CrSnO2 (P63/mmc), +1.5% biaxial strain in the (11-20) plane, other dimensions held | LDA (remark: doubtful: the average over energy may be far from the value at the Fermi level itself, and can even change the other way) | density of states within about 0.2 eV of the Fermi level: 0.171 states/eV per atom | spin polarisation near the Fermi level: 41.76 %
cubic zirconium trialuminide | optB88-vdW | density of states within about 0.2 eV of the Fermi level: 0.468 states/eV per atom | mean Fermi velocity: 6.976 10⁵ m/s